Calculated properties

Ge$_5$Te$_{66}$Se$_{29}$ glass
functional: r2SCAN+rVV10
remark: a learned potential made the glass
ρ: 5.30 g/cm^3

amorphous Si29In14Te38Se19
functional: r2SCAN+rVV10
remark: a learned potential made the glass
electronic dielectric constant ε$_{el}$: 8.73
static permittivity ε$_s$: 14.9